Calculated properties

Q: What does DFT (r2SCAN) give for ZnAg₂SiO₄ (space group Pc, No. 7)?
A: The m*_e along the lightest axis is 0.31 m_e, the electron effective mass in the heaviest direction is 0.42 m_e, the energy of the next band above the CBM at the same k-point, relative to the CBM is 3.45 eV, the minimum CB to CB+1 separation ΔE_min around the CBM is 3.27 eV, the abs(E_c↑ − E_c↓) is 0.00 eV and the m_h* along the lightest direction is 2.34 m_e.

Q: What does DFT (r2SCAN) give for the (001) surface of Sc2GeSe (space group I41/amd)?
A: The electron work function is 4.12 eV.

Task: estimate the DFT (r2SCAN) result for intermetallic PdGa₂ (space group Fm3̄m, No. 225) (remark: without scattering by electrons; metallic, and in good metals electrons carry most of the heat; the lattice part leaves out scattering by electrons, so may be too high).
Answer: electronic thermal conductivity from the Wiedemann–Franz law at 300 K 57.00 W/(m·K), r2SCAN-BTE κ_l ∥ a at 300 K 1.77 W/(m·K), lattice thermal cond. κ_latt ∥ b (T = 300 K, r2SCAN, Boltzmann eq.) 1.77 W/(m·K), c-axis lattice thermal conductivity at 300 K from the Boltzmann transport equation with r2SCAN 1.77 W/(m·K), average lattice thermal conductivity κ_L at 300 K without isotope scattering (Boltzmann transport equation, r2SCAN) 1.78 W/(m·K) and lattice thermal conductivity along the most conductive direction at 300 K (BTE, r2SCAN) 1.77 W/(m·K)

Task: estimate the DFT (r2SCAN) result for scandium zirconium sulfide (Sc₆ZrS₈) (space group Fm3̄m, No. 225).
Answer: compression modulus 95 GPa

Q: What does r²SCAN with the coupling to phonons give for intermetallic Sc₄RhAl₃ (space group Im3̄m, No. 229) (spin-orbit: if heavy)?
A: The electronic heat capacity coefficient calculated with r2SCAN, after any correction for spin-orbit interaction is 4.28 mJ/(mol K²).

Q: What does PBEsol, with HSE06's band energies give for molybdenum selenide (MoSe₂) (space group R3m, No. 160)?
A: The magnitude of the Seebeck coefficient at a hole concentration of 10¹⁸ cm⁻³ in that model is 420 μV/K, the valence-band DOS mass m*_DOS based on HSE06 band energies is 0.78 m_e, the p-type weighted mobility μ_p(m_d*/m_0)^(3/2) is 160 cm²/Vs and the μ_p in the basal plane of a uniaxial (tetragonal, trigonal or hexagonal) crystal is 290 cm²/Vs.

Q: What does DFT (r2SCAN) give for ilmenite SnZnO₃(0001) surface?
A: The IP is 7.06 eV.

Q: What does DFT (r2SCAN) give for RuNiLaSrO₆(0 1 0) surface (space group Pc, No. 7)?
A: The surface energy σ is 1.33 J/m².